Task: estimate the r2SCAN result for Fe2MnAl in Immm.
Answer: imaginary dielectric function ε2 (interband only) at 3 eV 15 and imaginary dielectric function ε2 (interband only) at 5 eV 7.3

Task: estimate the r²SCAN+rVV10 result for AuGaTe2 in P1.
Answer: minimum Au–Ga interatomic distance 2.50 Å and minimum Ga–Te interatomic distance 2.58 Å

Task: estimate the r²SCAN+rVV10 result for Pt3AlO8 in R-3m.
Answer: mean Pt Bader volume 12.6 Å³, mean Al Bader volume 3.5 Å³ and mean O Bader volume 12.0 Å³

Task: estimate the r2SCAN result for Sr3Pt in P6322.
Answer: elastic constant C11 34.8 GPa, elastic constant C12 13.6 GPa, elastic constant C13 13.2 GPa, elastic constant C33 41.7 GPa and elastic constant C44 12.6 GPa